crystal & space group & method & remark & result \\
\hline
Ba$_3$LaAg$_4$ & P4/mmm, No. 123 & r2SCAN & - & ω$_p$ 3.70 eV; square root of the mean-square Fermi velocity 4.15 ×10⁵ m/s; bulk resistivity × electron mean free path 15.9 ×10⁻¹⁶ Ω m²; lowest free-carrier plasma energy 3.59 eV; largest intraband plasma frequency 3.75 eV; product of bulk resistivity and mean free path (ρ$_{0λ}$) along the optimal axis 14.8 ×10⁻¹⁶ Ω m² \\
Ag$_2$MgSnSe$_4$ & I$\bar{4}$2m, No. 121 & r²SCAN+rVV10 & - & Ag 4d orbital occupancy per atom 9.8; band center ε_4d − E$_{VBM}$ of occupied Ag states -3.28 eV; Sn 5s orbital occupancy per atom 1.3; band center ε_5s − E$_{VBM}$ of occupied Sn states -8.41 eV; Sn 5p orbital occupancy per atom 2.0; Se 4p orbital occupancy per atom 4.9 \\
C$_5$H$_7$N$_2$O$_3$PZn & P2$_1$/c, No. 14 & r²SCAN+rVV10 & - & mean Zn Bader volume 10.8 Å3; mean C Bader volume 10.0 Å3; mean P Bader volume 3.7 Å3; mean O Bader volume 16.7 Å3; mean N Bader volume 14.7 Å3; mean H Bader volume 5.5 Å3 \\
Ba2MgMo4(P2O7)4 & P1 & r²SCAN+U & - & m$_e$* 18.00 m_0 \\
CeCs2I4Cl2 & C2/m, no. 12 & r²SCAN+rVV10 & - & energy spacing of the two uppermost valence bands 0.07 eV \\
Rb$_2$MnI$_4$ & P2$_1$/m, No. 11 & r²SCAN+U+rVV10 & - & conduction-band effective mass along b 17 m_0; m$_e$* at 3° from a 17 m_0 \\
Ca$_2$HgAs$_2$ & Cmc2$_1$, No. 36 & r²SCAN+rVV10 & - & hole mass along the a-axis 0.14 m_0; hole mass along the b-axis 0.61 m_0; hole effective mass along the c axis 1.0 m_0 \\
ScRu$_2$GaC & Cmcm, No. 63 & r2SCAN & - & scandium electric field gradient (V$_{zz}$) -1.62 ×10²¹ V/m²; asymmetry parameter η of the Sc EFG tensor 0.18; magnitude of the Sc quadrupole coupling constant 8.64 MHz; position of the highest-frequency peak in the scandium NQR spectrum 1.85 MHz; ruthenium electric field gradient (V$_{zz}$) -6.22 ×10²¹ V/m²; asymmetry parameter η of the Ru EFG tensor 0.53 \\
Y3As2Se & P-3m1 & r2SCAN & - & real permittivity ε′ at 633 nm 7.6; imaginary relative permittivity (2nk) at 633 nm 2.8 \\
SrCoGe$_3$ & I4mm, No. 107 & r2SCAN & metallic, and in good metals electrons carry most of the heat & B/G 1.94; longitudinal sound velocity v$_L$ 4.78 km/s; transverse elastic wave velocity v$_t$ 2.64 km/s; Debye-averaged speed of sound 2.94 km/s; Debye temperature 330 K; glass limit of κ$_{lat}$ 0.79 W/mK \\
BaCdP & C2/m, No. 12 & r²SCAN+rVV10 & - & m$_e$* 0.36 m_0 \\
Fe$_3$SnGe & R$\bar{3}$m, No. 166 & r2SCAN & - & 400–700 nm absorption cross section per volume of a sphere in water in the small-particle limit 18 μm²/μm³; 700–1350 nm absorption cross section per volume of a sphere in water in the small-particle limit 4.6 μm²/μm³ \\